Calculated properties

ZrSeS2 (101) in P2_1/m, S-terminated, with ZrS, Se and S beneath, from the bulk band edges | r²SCAN+rVV10 | CBM depth below vacuum: 4.45 eV
Nb2AuSn in I4/mmm, (101) surface, ending in Sn over Nb | r²SCAN | WF: 4.70 eV
As2Se2S (001) in C2/m, As-terminated, with Se beneath, from the bulk band edges | r²SCAN+rVV10 | CBM depth below vacuum: 4.09 eV
MoxV1−xB (x = 0.733) in Cmcm, random mixed crystal | r²SCAN | average volume per atom: 10.0 Å³/atom
monoclinic ZrO2, fluorine–vacancy complex (F_O–V_O) | r²SCAN | ΔE relative to the closest pair (lowest found, q = +3, d = 3.97 Å): -0.09 eV | ΔE relative to the closest pair (lowest found, q = +3, d = 4.03 Å): -0.13 eV | ΔE relative to the closest pair (lowest found, q = +3, d = 4.81 Å): 0.02 eV | ΔE relative to the closest pair (lowest found, q = +3, d = 5.03 Å): 0.02 eV
scheelite ScVO4, scandium-site vacancy (v_Sc), in the growth limit that most favours this defect | r²SCAN with HSE06 band edges | formation energy E_f of the defect with charge +2 for a Fermi level at the top of the valence band: 3.35 eV | formation energy E_f of the defect with charge -1 for a Fermi level at the top of the valence band: 6.90 eV | formation energy E_f of the defect with charge -3 for a Fermi level at the top of the valence band: 9.49 eV
NbP2S8 (001) in P-4n2, terminated by 2 S, with P beneath | r²SCAN | tensile surface stress τ averaged over in-plane directions: -0.1 N/m
α-As2Se3, aluminum incorporated on the arsenic sublattice (Al_As), site 4e, (x, y, z) = (0.37, 0.2, 0.76), μ limit with the lowest defect E_form | r²SCAN+rVV10 with HSE06 band edges (remark: further charges may be stable) | defect formation energy at mid-gap: 0.79 eV
Sr3GaAlSn2 (011) in Imm2, Sr-terminated, with Sr, Sn and Ga beneath and, on the other side, Sr-terminated, with Sn and Al beneath | r²SCAN | average surface energy: 0.83 J m⁻² | directionally averaged mean tensile surface stress f: 0.3 N/m
CaZn2F6 (10-11) in P-31m, F-terminated, with F and Zn beneath | r²SCAN | E − E_VBM of occupied surface states: 0.35 eV | tensile surface stress τ averaged over in-plane directions: 0.7 N/m
BaSr2GaO4F in I4/mcm, neutral oxygen-site vacancy (V_O), oxygen chemical potential at its upper limit | r²SCAN | defect formation enthalpy ΔH_f: 5.18 eV
MnSn3 (100) in Cmce, terminated by 2 Sn, with Mn beneath | r²SCAN | site-projected magnetic moment of the outermost Mn atoms: 3.76 Bohr magnetons
Cd4TeSe3 in R3m, Li on Cd's site, site 3a at 0 0 0.75 | r²SCAN+rVV10 with HSE06 band edges | (0/-) level relative to the valence band maximum: 0.09 eV | (0/-) level's depth below the conduction band minimum: 0.83 eV
Sr5Ti2N6 in C2/c, thulium incorporated on the strontium sublattice (Tm_Sr), frac. coords [0.16, 0.38, 0.72], Wyckoff symbol 8f | r²SCAN with HSE06 band edges (remark: further charges may be stable) | non-4f unpaired-electron count for net charge +1: 0.00 | non-4f unpaired-electron count for net charge 0: 1
Cd2OSe in I-42d, Cd vacancy | r²SCAN with HSE06 band edges (remark: further charges may be stable) | E_ZPL (hole capture, initial charge +3): 0.44 eV | lattice reorganization energy λ (h⁺ capture, initial q = +3): 1.24 eV
Ag2SnSeS2 in Cmc2_1, electron self-trapping | r²SCAN+rVV10 (remark: no self-trapped carrier was found) | polaron stabilization energy: 0.00 eV